First-principles data

Calculations on monoclinic P21/c HfO₂ with 3.12% cation-site Ca doping and 1.56% of O sites vacant for charge compensation (in-plane lattice fixed to the polar phase's (111) plane at -1% biaxial strain, most stable orientation of this phase, one Hf₃₁CaO₆₃ special quasirandom structure) with r2SCAN+rVV10 (remark: the monoclinic phase is strongly distorted) yield an effective coordination number of Ca of 5.7, a mean bond length of Ca of 2.265 Å, an effective coordination number of Hf of 6.3, a mean bond length of Hf of 2.110 Å, an effective coordination number of O of 3.2 and a mean bond length of O of 2.116 Å.
Calculations on the polar Pca2₁ phase of Hf₀.₅Zr₀.₅O₂ with 3.12 cat.% Ca and compensating vacancies on 1.56% of O sites ((001) epitaxial film, +3% biaxial strain, alloy modeled by one Zr₁₆Hf₁₅CaO₆₃ SQS) with r2SCAN+rVV10 yield an effective coordination number of Ca of 5.9, a mean bond length of Ca of 2.333 Å, an effective coordination number of Hf of 6.4, a mean bond length of Hf of 2.138 Å, an effective coordination number of Zr of 6.4 and a mean bond length of Zr of 2.155 Å.
Calculations on polar orthorhombic (Pca21) ZrO2 with Ca on 3.12% of the cation sites and compensating vacancies on 1.56% of the O sites (clamped to the polar phase's (111) plane at +1% biaxial strain, in its own lowest orientation, one quasi-random Zr31CaO63 cell) with r2SCAN+rVV10 yield an effective coordination number of Ca of 6.0, a mean bond length of Ca of 2.310 Å, an effective coordination number of Zr of 6.6, a mean bond length of Zr of 2.148 Å, an effective coordination number of O of 3.4 and a mean bond length of O of 2.150 Å.